First-principles data

| Formula | Symmetry | Theory | Remark | Result |
|---|---|---|---|---|
| ordered In0.5Al0.5Sn | P4/mmm | hybrid DFT (HSE06) | doubtful: it relaxed to a cell whose proportions differ from the given one's by over 8% | electronic DOS in a window of about ±0.2 eV centered on the Fermi energy 0.506 states/eV per atom; average vF 10.06 10⁵ m/s |
| As1 Cd1 P1 Sn1 | I212121 | r2SCAN+D3(BJ)-ATM | - | hole effective mass (harmonic mean over directions) 0.089 m_e |